Calculated properties

The γ-line for a rigid shift of 1/2[1-10] on the (111) plane of Ge in #227 (shuffle set) was studied in DFT-r2SCAN (remark: not checked against measurements), where its unstable stacking fault energy (relaxed only along the normal) equals 1513 mJ/m², its fraction of the slip at the energy's maximum (relaxed only along the normal) equals 0.5 and its greatest restoring stress (relaxed only along the normal) equals 12.86 GPa. the gas-phase reaction GeCl3(NEtMe) → GeCl3(NHMe) + C2H4 was studied in ωB97M-V//PBE0-D3(BJ) (remark: not checked against measurements), where its activation enthalpy at 298 K (one step) equals 302.1 kJ/mol, its Gibbs energy of activation at 298 K and 1 bar (one step) equals 302 kJ/mol, its Gibbs energy of activation at 500 K and 1 bar (one step) equals 302 kJ/mol and its Gibbs energy of activation at 700 K and 1 bar (one step) equals 302 kJ/mol. Within r2SCAN+rVV10, an O atom (in OH; bonded to H, and to Si and Co of the surface) of reacted CF3COOH (split into OH (on Co and Si) and C2F3O (on Co and Si)) on clean Si-Co-Si trilayer-terminated CoSi2(111) (surface coverage 0.91 nm⁻²) (remark: other products may be lower) is found to have a bond length O-H of 0.97 Å, a bond length O-Si (to the surface) of 1.71 Å, a bond length O-Co (to the surface) of 2.14 Å and a height above the adsorbate-free surface's top heavy atom of 1.3 Å. the attack of water on silicon (modeled by the SiH(SiH3)2-H cluster), aided by NH3(aq), with rupture of the Si–H bond (3 additional explicit water molecules, 1 M etchant, associative mechanism) was studied in LC-ωPBE-D3(BJ)/SMD//B3LYP-D4 (remark: this method missed its lab check), where its Gibbs energy of the reactant complex relative to the separated reactants (25 °C) equals 26.1 kJ/mol, its Gibbs energy of the first transition state relative to the separated reactants (Si-O forms and H transfer, 25 °C) equals 78.1 kJ/mol, its Gibbs energy of the intermediate relative to the separated reactants (adduct, 25 °C) equals 74.0 kJ/mol, its Gibbs energy of the second transition state relative to the separated reactants (Si-H breaks and H transfer, 25 °C) equals 91.5 kJ/mol and its Gibbs energy of the product complex relative to the separated reactants (25 °C) equals -24.3 kJ/mol.